DFT results

## CuAu-ordered CuGaSe$_2$
HSE results
total magnetic moment per atom: 0.00 Bohr magnetons per atom

## ZrTaTe [P4/nmm], no spin
r2SCAN+rVV10 results
cell volume per atom: 23.2 A^3/atom